{"formula": "ordered Zr0.25Ti0.75O2", "sg": "P-4m2", "case": "neutral Ti monovacancy (site 2 of 2), 48-atom cell, from the pure elements", "xc": "r²SCAN+D3(BJ)-ATM", "energy of formation [eV]": 16.9}
{"formula": "K3ScTa2O9", "sg": "P-3m1", "case": "neutral O vacancy (next to 1 Sc and 1 Ta), 30-atom cell, from the pure elements", "xc": "DFT (PBEsol)", "energy of formation [eV]": -0.3}